DFT results

Within transition-state theory on r2SCAN+rVV10 (no better than guessing on published processes), the initial uptake of (1-ethyl-1,4-cyclohexadiene)(ethylbenzene)ruthenium after the inhibitor ethanol (100 Pa; a layer with a one-molecule gap in each cell wherever it stays) on bare (100)-oriented TiN relative to amorphous Si3N4 with surface group densities of 4.3 nm⁻² for NH2 and 4.3 nm⁻² for NH (precursor at 10 Pa) (remark: this method missed its lab check on sticking probabilities; first steps on ideal surfaces, not a film's selectivity; one patch of a glass that a learned potential made; the slab has a lower form; this approach missed its lab check on selectivity; uptake on Si3N4 is rough; uptake on TiN(100) may be too low) is found to have a log10 of the uptake rate on TiN(100) over that on Si3N4 (250 °C) of -23.4 and a log10 of the uptake rate on TiN(100) over that on Si3N4 (350 °C) of -20.1.